wurtzite AlN with 16.7% In on the cation sublattice ((0001) film, equibiaxial strain 0%, one SQS realization (Al40In8N48), single polarization domain) was studied in r2SCAN meta-GGA (remark: the same calculation in r2SCAN+rVV10 missed its lab check), where its piezoelectric constant d33,f of a clamped film (along its normal) equals 3.68 pm/V.